[RPBE] B bulk diffusion in W (bcc) (remark: the same calculation in r2SCAN missed its lab check): migration barrier of the interstitial B = 1.57 eV
[RPBE] boron diffusion in bulk face-centered cubic rhodium (remark: the same calculation in r2SCAN missed its lab check): migration barrier of the interstitial B = 2.04 eV